HISS gives V_Si near the interface of SiO2 on the polar faces of 4H-SiC, model 3 (depth 5.8 Å in 4H-SiC from interface 1, Si-face (0001) 4H-SiC/SiO2, 4-fold C-coordinated site) (remark: one site in one model; the same calculation in HSE06 missed its lab check) a defect level (-1/-2) above EV of 4H-SiC of 2.93 eV and a defect level (-2/-3) above EV of 4H-SiC of 3.33 eV.